Computed values

At the GGA-PBE level, RbCdGeAs₂ (#2) (-3.6% [100] uniaxial strain) shows an electron effective mass m* of 0.38 m_0. At the GGA-PBE level, Y₃NbO₇ (#65) (at 10 GPa) shows a hole effective mass m_h* harmonically averaged over directions of 1.508 m_0. According to r²SCAN, Si₂GeC (#1) has a longest C bond length in the first coordination shell of 2.151 angstrom. According to GGA-PBEsol, TiCoSi (#189) (ε_biax = -1.5% in the (0001) plane) has a cell parameter a of 5.875 angstrom, a cell length c of 3.739 angstrom, a crystal density of 6.013 g/cc, a mean NN distance of 2.375 angstrom, a shortest Co–neighbor distance in the first coordination shell of 2.276 angstrom and a longest Co bond length in the first coordination shell of 2.917 angstrom. At the GGA-PBE level, a 2D sheet of In₄Se₃S (+2% equibiaxial in-plane strain) (remark: doubtful) shows a hole effective mass m_h* harmonically averaged over directions of 2.882 m_0. According to GFN1-xTB (tight binding), MoSSe (#187) (-1% [112̄0] uniaxial strain) has a strain energy per atom of 0.774 meV/atom and a stress along the uniaxial loading direction (positive for tension) of -1.314 GPa. At the MACE-MPA-0 (machine-learned potential) level, LaLuO₃ (#156) (+1.6% (0001) biaxial strain, out-of-plane dimension fixed) shows a lowest ω_opt(Γ) (< 0 if imaginary) of 76.99 cm^-1. According to vdW-DF, LaSbN2I2 (Pmm2) (at 4 GPa) has a volume of 27.1 Å³/atom. According to GGA-PBEsol, HfZr₂O₆ (#139) has a Voigt–Reuss–Hill shear modulus of 114.5 GPa, a modulus of elasticity (Hill average) of 299.5 GPa, a stiffness matrix element C11 of 405.7 GPa, a stiffness matrix element C12 of 266.8 GPa and a stiffness matrix element C13 of 108.4 GPa. At the DFT-LDA level, TiFe₃O₆ (#146) (+2% (0001) biaxial strain, out-of-plane dimension fixed) shows a net spin moment of 0.40 Bohr magnetons per atom. At the r²SCAN level, Al₅P₄As (#82) shows a formation energy of -0.73 eV per atom. According to revTPSS, Al3P2As (P3m1) has an electron effective mass m* of 0.31 m_0.